Formula & System & Theory & Remark & C_Q(⁶⁷Zn) [MHz] \\
\hline
InGaZnO4 quenched into the amorphous state at 3 K ps⁻¹ & Zn atom (bonded to 4 O at 1.93 to 2.13 Å), pristine, quenched model 1 & LAK on r²SCAN geometries & such values missed their lab check; a learned potential made the glass & 28.1 \\